First-principles data

Calculations on Cl substituting for Te in Cu2CdSnSe2Te2 (Fmm2) (1 in 8) with r2SCAN yield a density of states within about 0.4 eV of the Fermi energy of 0.326 states/eV per atom.
Calculations on germanium on the gallium site in TiNbMoGa (P4mm) (1/8 substitution) with OFR2 yield a density of states within about 0.4 eV of the Fermi energy of 0.528 states/eV per atom.